- RbFeF6 in R-3, on the lattice of KFeF6: DFT-PBEsol net magnetization 0.38 Bohr magnetons per atom
- V3Nb3Ge2Si in P-62m: DFT-PBEsol net magnetization 0.30 Bohr magnetons per atom
- CdMn3O4 in Pmmm: DFT-PBEsol (remark: not the ground state) net magnetization 1.84 Bohr magnetons per atom
- Sn2VTaSe8 in P-1: DFT-HSE06 net magnetization 0.16 Bohr magnetons per atom
- TiSc3C2 in P63/mmc, at 6 GPa: LAK net magnetization 0.52 Bohr magnetons per atom
- NiGeO3 in R-3: DFT-PBEsol net magnetization 0.00 Bohr magnetons per atom
- SnCr7 in I4/mmm: DFT-PBEsol (remark: doubtful) net magnetization 0.23 Bohr magnetons per atom
- NiMnGe in P63/mmc: DFT-r2SCAN net magnetization 1.29 Bohr magnetons per atom
- SnCuBaF6 in C2: PBEsol+U net magnetization 0.11 Bohr magnetons per atom
- Al2Co4FeMo in R-3m: AM05 net magnetization 0.92 Bohr magnetons per atom
- SnB2VO6 in R-3, uniaxial [0001] strain of -0.8%: DFT-PBEsol net magnetization 0.10 Bohr magnetons per atom
- PuNTe in P4/nmm: rVV10+SOC net magnetization 1.07 Bohr magnetons per atom
- UCo6Ge6 in P6/mmm: DFT-HSE06 net magnetization 0.29 Bohr magnetons per atom
- MnMg2IBr5 in Cm, AFM, alternating (010) planes: r2SCAN+rVV10 net magnetization 0.00 Bohr magnetons per atom
- Pd4Co3Fe8Mn in P4mm: PBEsol+SOC net magnetization 1.73 Bohr magnetons per atom
- Pu4As3P in Pm-3m, +1% equibiaxial strain in (001): DFT-PBEsol net magnetization 2.49 Bohr magnetons per atom